HISS run on interstitial H in amorphous In-Ga-Zn oxide (In:Ga:Zn = 1:3:6), 154-atom sample no. 2 (remark: a learned potential made the glass; the activation energy is too high, to judge by measurements) finished: long-range migration barrier from the deepest site (charge +1) = 1.33 eV
HSE06 on r2SCAN geometries run on amorphous InGaZnO4 of low density (4.75 g/cm³), O atom (bonded to 2 In and 1 Ga; 2.79 Å from the defect) at interstitial H (charge -1; as H on metal; nearest metals Ga at 1.6 Å, In at 2.3 Å, Zn at 2.7 Å, Ga at 3.0 Å and Ga at 3.0 Å) (remark: such values missed their lab check; a learned potential made the glass; usually not the lowest form at this charge; includes a lasting rearrangement of the glass) finished: quadrupole coupling C_Q of ¹⁷O = 5.13 MHz
PBEsol + harmonic transition-state theory on rescaled r2SCAN geometries and vibrations run on CuAl2 (I4/mcm), B migration by the interstitial mechanism, in the fastest direction, along [001], under 1 bar each of B2H6 and H2, as if the solution stayed dilute and no compound formed (remark: not checked against measurements) finished: log10 of the permeability in atoms/(m s) (100 °C) = 10.0, log10 of the permeability in atoms/(m s) (400 °C) = 17.8
r2SCAN+rVV10 run on one Mg atom on free-standing graphene with a six-atom hole (one ring) whose 6 rim atoms each carry one F, where it lands, in a periodic sheet of 72 atoms finished: work function (on the atom's side) = 3.56 eV
rev-vdW-DF2 run on dissociation of adsorbed TiCl3 into adsorbed TiCl2 and Cl on Si/Ti-terminated C54 TiSi2(131) (a < b < c setting) (remark: this method puts whole depositions too far uphill) finished: reaction energy (each species adsorbed separately) = -0.17 eV
optB88-vdW//rev-vdW-DF2 run on CH2CN* → CHCN* + H* on Mo(110) (remark: not checked against measurements) finished: reaction energy (each species adsorbed separately) = -0.18 eV
rev-vdW-DF2//r2SCAN+rVV10 run on rearranged configuration of a-Si3N4 with surface NH2 and NH after F-for-NH2 substitution at 2.6 nm⁻², reaction NH2(surface) + HF(g) → F(surface) + NH3(g), periodic surface cell, 1.16 nm² in area (remark: not checked against measurements; its edge-sharing tetrahedra may be unusually reactive; one patch of a glass that a learned potential made) finished: mean reaction energy (from zero up to this coverage) = -0.91 eV, mean reaction energy (from 1.7 per nm² up to this coverage) = -0.82 eV
HSE06 run on diamond cubic Si (Fd-3m), As on Si's site next to a vacancy of Si, in its lowest form at each charge (remark: the spin is unsure) finished: relaxation volume (charge -1, Fermi level at the valence band top) = -22.5 Å³, relaxation volume (charge -1, Fermi level at the conduction band bottom) = -19.7 Å³, slope of the formation energy with tensile biaxial strain in the (001) plane (charge -1, Fermi level at the valence band top, minimum over orientations) = 82 meV/%, slope of the formation energy with tensile biaxial strain in the (001) plane (charge -1, Fermi level at the valence band top, maximum over orientations) = 219 meV/%, slope of the formation energy with tensile strain under uniaxial stress along [110] (charge -1, Fermi level at the valence band top, minimum over orientations) = 11 meV/%, slope of the formation energy with tensile strain under uniaxial stress along [110] (charge -1, Fermi level at the valence band top, maximum over orientations) = 194 meV/%
r2SCAN+rVV10//rev-vdW-DF2 run on loss of one H atom from adsorbed Rh(CH2CHCH2)3 to the Rh(111) surface, leaving Rh(CH2CHCH2)2(CH2CHCH)* and H*, at a NH precoverage of 5.7 per nm², slab area 1.57 × 10⁻¹⁴ cm² per cell (remark: the same calculation in rev-vdW-DF2 missed its lab check on clean surfaces' barriers; the barrier may be too low, as DFT didn't follow the whole path; DFT didn't follow the whole path; the slab's lower magnetic state isn't used; it binds differently on the clean surface) finished: energy of the transition state less that on the clean surface, both relative to the gas = 0.82 eV
r2SCAN+rVV10 run on one Al atom on a free-standing octahedral (1T) PtSe2 monolayer missing one Se atom from its upper face, adsorption minimum, atom coming from beneath the sheet finished: Bader charge of Al = 1.68 e, Hirshfeld moment of Al = 0.00 μB, net spin moment = 1 μB, shortest Al-Se distance = 2.37 Å
DD-r2SCAN run on monoclinic ZrO2 (No. 14), vacant oxygen site next to a germanium-for-zirconium substitution, ground-state configuration in each charge state (remark: not checked against measurements) finished: transition level above valence band (0/-1) = 4.52 eV, pressure coefficient of the transition level's height above the valence band (0/-1) = 14 meV/GPa, pressure coefficient of the transition level's depth below the conduction band (0/-1) = -12 meV/GPa
r2SCAN+rVV10 run on amorphous Si2N2O, reaction Si-N + NH3 → Si-NH2 + H-N of one molecule with one Si-N bond, at one 1.72 Å bond picked as typical, with the attacked Si bonded to 4 N, and the leaving N to 3 Si at angles of 118° and 128° to the bond, in the product (remark: a learned potential made the glass; other bonds change too; the attacked bond doesn't fully break) finished: Bader charge of the attacked Si = 3.10 e, Bader charge of the leaving N = -2.04 e, Bader charge of the molecule's N = -1.65 e, Bader charge of the transferred H = 0.48 e